{"formula": "CdCu2Zr", "sg": "Fm-3m, no. 225", "xc": "r²SCAN", "ρ [g cm⁻³]": 8.58, "atomisation energy per atom [eV per atom]": 3.81, "density of states at the Fermi level [per eV per atom]": 0.33}